DFT results

## Ru_Al at the Σ11 (113)[1$\bar{1}$0] STGB in L1₂ Al$_{3}$Sc, with 0.9 solute atoms per square nanometre
PBEsol results
remark: not checked against measurements; the solute's site lies off the boundary plane
lowest segregation energy relative to the same kind of site in bulk Al$_{3}$Sc (negative if bound): 0.15 eV